We ran r²SCAN on PtGe2 (space group Fm-3m) and found that its unit cell dimension a is 6.015 Å, its theoretical density is 10.39 g/cc, its avg. NN distance rNN is 2.605 Å and its minimum interatomic distance is 2.605 Å.
We ran r2SCAN+D3(BJ) on S substituting for Se (site 1 of 5) in Mo4Se5Te3 (space group Cm) (20% S) and found that its unit cell dimension a is 27.41 Å, its lattice parameter b is 3.369 Å, its length of lattice vector c is 5.827 Å, its average of the 3 shortest interatomic distances from the doping site is 2.425 Å and its per-atom volume change ΔV/V0 is -1.578 %.
We ran r2SCAN+rVV10 on a ruthenium dopant on a germanium site in GeSb2Te4 (space group R3m) (1 in 4) and found that its unit cell dimension a is 4.167 Å, its average of the 3 shortest interatomic distances from the doping site is 2.720 Å and its per-atom volume change ΔV/V0 is -2.844 %.
When VB2 (space group P-3m1) is calculated with r²SCAN, the unit cell dimension a is 2.985 Å and the length of lattice vector c is 3.013 Å.
We ran r²SCAN on ZnAg2La (space group R-3m) and found that its unit cell dimension a is 4.620 Å and its length of lattice vector c is 14.69 Å.
We ran r²SCAN on Ga3Zr7Hf3Sb3 (space group P-62m) and found that its unit cell dimension a is 8.284 Å and its length of lattice vector c is 5.678 Å.
When Sn substituting for Se (next to 2 Cu and 2 Ge) in orthorhombic Cu2GeSe3 (space group Imm2) (1 in 15) is calculated with r²SCAN, the unit cell dimension a is 4.003 Å, the lattice parameter b is 11.69 Å, the length of lattice vector c is 5.605 Å, the average of the 4 shortest interatomic distances from the doping site is 2.634 Å and the per-atom volume change ΔV/V0 is 1.345 %.
We ran r²SCAN on a vanadium dopant on a zinc site (site 2 of 2) in ZnCd2Te3 (space group P1) (1 in 4) and found that its unit cell dimension a is 4.589 Å, its lattice parameter b is 7.828 Å, its length of lattice vector c is 11.96 Å, its average of the 4 shortest interatomic distances from the doping site is 2.756 Å and its per-atom volume change ΔV/V0 is 0.815 %.
We ran r²SCAN on a silicon dopant on a boron site in AlBN2 (space group P3m1) (1 in 9) and found that its unit cell dimension a is 2.879 Å, its length of lattice vector c is 4.684 Å, its average distance from the dopant atom to the nearest neighboring atom is 1.760 Å and its per-atom volume change ΔV/V0 is 2.310 %.
When a strontium dopant on an indium site (4-fold site) in InTe (space group I4/mcm) (1 in 16) is calculated with PBEsol, the unit cell dimension a is 8.190 Å, the length of lattice vector c is 7.259 Å, the average of the 4 shortest interatomic distances from the doping site is 3.147 Å and the per-atom volume change ΔV/V0 is -0.281 %.
When an aluminum dopant on a silicon site in Ge5Si (space group P31m) (1 in 6) is calculated with r²SCAN, the unit cell dimension a is 6.881 Å, the length of lattice vector c is 6.563 Å, the average of the 4 shortest interatomic distances from the doping site is 2.440 Å and the per-atom volume change ΔV/V0 is 0.651 %.
When a platinum dopant on a gold site (8-fold site) in BiAu3Mg4 (space group R-3m) (16.7% Pt) is calculated with r²SCAN, the unit cell dimension a is 4.623 Å, the length of lattice vector c is 25.64 Å, the average of the 8 shortest interatomic distances from the doping site is 2.805 Å and the per-atom volume change ΔV/V0 is -1.869 %.